Calculated properties

When a cadmium atom occupying an indium lattice site (Cd_In) in Sc3InGaN5 (space group #160) (1/4 substitution) is calculated with DFT-HSE06 (remark: doubtful: it includes the strain energy of another functional's geometry), the substitution energy E_sub is 2.27 eV.
We ran DFT-HSE06 on a tantalum atom occupying a chromium lattice site (Ta_Cr) in MoSi2-type Cr2Al (1/18 substitution) and found that its substitution energy E_sub is -0.28 eV.
When a platinum atom occupying a silver lattice site (Pt_Ag) (next to 11 Ag and 1 As) in Ag8As (space group #139) (1/24 substitution) is calculated with DFT-r2SCAN, the substitution energy E_sub is -0.27 eV.
When a niobium atom occupying a zirconium lattice site (Nb_Zr) in PbZrO3 (space group #74) (1/6 substitution) is calculated with DFT-r2SCAN, the substitution energy E_sub is 3.02 eV.